Simulation summary

Formula & Space group & Case & Functional & Remark & Result \\
\hline
MgZnTe2 & No. 122 & holes in the valence band & HSE06+SOC & - & Seebeck coefficient S at T = 600 K and doping concentration 1e+18 cm⁻³ 591 μV/K; Seebeck coefficient S at T = 600 K and doping concentration 1e+19 cm⁻³ 394 μV/K; Seebeck coefficient S at T = 600 K and doping concentration 1e+20 cm⁻³ 206 μV/K; Seebeck coefficient S at T = 600 K and doping concentration 1e+21 cm⁻³ 72 μV/K \\
hexagonal WO3 & No. 193 & holes in the valence band & r2SCAN+SOC & - & Seebeck coefficient S at T = 600 K and doping concentration 1e+18 cm⁻³ 782 μV/K; Seebeck coefficient S at T = 600 K and doping concentration 1e+19 cm⁻³ 584 μV/K; Seebeck coefficient S at T = 600 K and doping concentration 1e+20 cm⁻³ 385 μV/K; Seebeck coefficient S at T = 600 K and doping concentration 1e+21 cm⁻³ 187 μV/K \\
Sr3In2O6 & No. 139 & conduction electrons & r2SCAN+SOC & - & Seebeck coefficient S at T = 600 K and doping concentration 1e+18 cm⁻³ -460 μV/K; Seebeck coefficient S at T = 600 K and doping concentration 1e+19 cm⁻³ -266 μV/K; Seebeck coefficient S at T = 600 K and doping concentration 1e+20 cm⁻³ -107 μV/K \\
C2H2BrN3Zn & No. 14 & holes in the valence band & HSE06+SOC & The holes are so heavy that they may hop rather than move in bands, which the calculation assumes & Seebeck coefficient S at T = 600 K and doping concentration 1e+18 cm⁻³ 804 μV/K; Seebeck coefficient S at T = 600 K and doping concentration 1e+19 cm⁻³ 605 μV/K; Seebeck coefficient S at T = 600 K and doping concentration 1e+20 cm⁻³ 407 μV/K; Seebeck coefficient S at T = 600 K and doping concentration 1e+21 cm⁻³ 206 μV/K \\
InTeSe3 & No. 11 & holes in the valence band & r2SCAN+SOC & The undoped crystal's own electrons and holes change the coefficient by 10 μV/K or more up to 10²¹ per cm³ at 300 K, up to 10²¹ at 600 K and up to 10²¹ at 900 K, and the second set's often at heavier doping and lower temperature too. Those values hang on the overlap, and on giving electrons and holes the same relaxation time. r2SCAN can close a real gap. HSE06 gives these bands no gap & Seebeck coefficient S at T = 600 K and doping concentration 1e+18 cm⁻³ 12 μV/K; Seebeck coefficient S at T = 600 K and doping concentration 1e+19 cm⁻³ 13 μV/K; Seebeck coefficient S at T = 600 K and doping concentration 1e+20 cm⁻³ 16 μV/K; Seebeck coefficient S at T = 600 K and doping concentration 1e+21 cm⁻³ 37 μV/K \\
LiHoGe & No. 189 & conduction electrons & r2SCAN+SOC & The undoped crystal's own electrons and holes change the coefficient by 10 μV/K or more up to 10²⁰ per cm³ at 300 K, up to 10²⁰ at 600 K and up to 10²⁰ at 900 K, and the second set's often at heavier doping and lower temperature too. Those values hang on the overlap, and on giving electrons and holes the same relaxation time. r2SCAN can close a real gap. In the DFT code and without spin-orbit coupling, HSE06 gives these bands no gap & Seebeck coefficient S at T = 600 K and doping concentration 1e+18 cm⁻³ -33 μV/K; Seebeck coefficient S at T = 600 K and doping concentration 1e+19 cm⁻³ -36 μV/K; Seebeck coefficient S at T = 600 K and doping concentration 1e+20 cm⁻³ -57 μV/K; Seebeck coefficient S at T = 600 K and doping concentration 1e+21 cm⁻³ -27 μV/K \\
Cd3O2S & No. 9 & conduction electrons & r2SCAN+SOC & The undoped crystal's own electrons and holes change the coefficient by 10 μV/K or more up to 10¹⁸ per cm³ at 600 K and up to 10¹⁸ at 900 K, and the second set's often at heavier doping and lower temperature too. Those values hang on the gap, and on giving electrons and holes the same relaxation time. r2SCAN usually makes a gap too narrow. HSE06 gives these bands a gap of 1.14 eV & Seebeck coefficient S at T = 600 K and doping concentration 1e+18 cm⁻³ -275 μV/K; Seebeck coefficient S at T = 600 K and doping concentration 1e+19 cm⁻³ -130 μV/K; Seebeck coefficient S at T = 600 K and doping concentration 1e+20 cm⁻³ -47 μV/K \\
InTa(PO4)2 & C2/m & electrons & r2SCAN+SOC & - & Seebeck coefficient S at T = 600 K and doping concentration 1e+18 cm⁻³ -708 μV/K; Seebeck coefficient S at T = 600 K and doping concentration 1e+19 cm⁻³ -510 μV/K; Seebeck coefficient S at T = 600 K and doping concentration 1e+20 cm⁻³ -314 μV/K; Seebeck coefficient S at T = 600 K and doping concentration 1e+21 cm⁻³ -129 μV/K \\
Te & No. 148 & conduction electrons & r2SCAN+SOC & The undoped crystal's own electrons and holes change the coefficient by 10 μV/K or more up to 10¹⁸ per cm³ at 600 K and up to 10²⁰ at 900 K, and the second set's often at heavier doping and lower temperature too. Those values, of which some even have their sign reversed, hang on the gap, and on giving electrons and holes the same relaxation time. r2SCAN usually makes a gap too narrow. HSE06 gives these bands a gap of 0.77 eV & Seebeck coefficient S at T = 600 K and doping concentration 1e+18 cm⁻³ -320 μV/K; Seebeck coefficient S at T = 600 K and doping concentration 1e+19 cm⁻³ -456 μV/K; Seebeck coefficient S at T = 600 K and doping concentration 1e+20 cm⁻³ -276 μV/K; Seebeck coefficient S at T = 600 K and doping concentration 1e+21 cm⁻³ -123 μV/K \\
C4H8Cl2GeO2 & No. 15 & holes in the valence band & HSE06+SOC & - & Seebeck coefficient S at T = 600 K and doping concentration 1e+18 cm⁻³ 758 μV/K; Seebeck coefficient S at T = 600 K and doping concentration 1e+19 cm⁻³ 560 μV/K; Seebeck coefficient S at T = 600 K and doping concentration 1e+20 cm⁻³ 362 μV/K; Seebeck coefficient S at T = 600 K and doping concentration 1e+21 cm⁻³ 168 μV/K \\
KNa3WO5 & C2/m & holes & HSE06+SOC & The holes are so heavy that they may hop rather than move in bands, which the calculation assumes & Seebeck coefficient S at T = 600 K and doping concentration 1e+18 cm⁻³ 808 μV/K; Seebeck coefficient S at T = 600 K and doping concentration 1e+19 cm⁻³ 610 μV/K; Seebeck coefficient S at T = 600 K and doping concentration 1e+20 cm⁻³ 411 μV/K; Seebeck coefficient S at T = 600 K and doping concentration 1e+21 cm⁻³ 211 μV/K \\
Ag2BeSiTe4 & No. 82 & conduction electrons & HSE06+SOC & - & Seebeck coefficient S at T = 600 K and doping concentration 1e+18 cm⁻³ -526 μV/K; Seebeck coefficient S at T = 600 K and doping concentration 1e+19 cm⁻³ -331 μV/K; Seebeck coefficient S at T = 600 K and doping concentration 1e+20 cm⁻³ -159 μV/K; Seebeck coefficient S at T = 600 K and doping concentration 1e+21 cm⁻³ -70 μV/K \\
Sr2Bi2O2S3 & No. 12 & conduction electrons & r2SCAN+SOC & - & Seebeck coefficient S at T = 600 K and doping concentration 1e+18 cm⁻³ -640 μV/K; Seebeck coefficient S at T = 600 K and doping concentration 1e+19 cm⁻³ -442 μV/K; Seebeck coefficient S at T = 600 K and doping concentration 1e+20 cm⁻³ -249 μV/K; Seebeck coefficient S at T = 600 K and doping concentration 1e+21 cm⁻³ -70 μV/K \\
SrGa2Te4 & I422 & holes & HSE06+SOC & - & Seebeck coefficient S at T = 600 K and doping concentration 1e+18 cm⁻³ 527 μV/K; Seebeck coefficient S at T = 600 K and doping concentration 1e+19 cm⁻³ 333 μV/K; Seebeck coefficient S at T = 600 K and doping concentration 1e+20 cm⁻³ 164 μV/K; Seebeck coefficient S at T = 600 K and doping concentration 1e+21 cm⁻³ 78 μV/K \\
C4H12CaO10 & No. 2 & holes in the valence band & HSE06+SOC & The holes are so heavy that they may hop rather than move in bands, which the calculation assumes & Seebeck coefficient S at T = 600 K and doping concentration 1e+18 cm⁻³ 738 μV/K; Seebeck coefficient S at T = 600 K and doping concentration 1e+19 cm⁻³ 539 μV/K; Seebeck coefficient S at T = 600 K and doping concentration 1e+20 cm⁻³ 340 μV/K; Seebeck coefficient S at T = 600 K and doping concentration 1e+21 cm⁻³ 137 μV/K \\
Sr2AgAuO4 & No. 12 & holes in the valence band & r2SCAN+SOC & - & Seebeck coefficient S at T = 600 K and doping concentration 1e+18 cm⁻³ 740 μV/K; Seebeck coefficient S at T = 600 K and doping concentration 1e+19 cm⁻³ 542 μV/K; Seebeck coefficient S at T = 600 K and doping concentration 1e+20 cm⁻³ 345 μV/K; Seebeck coefficient S at T = 600 K and doping concentration 1e+21 cm⁻³ 160 μV/K \\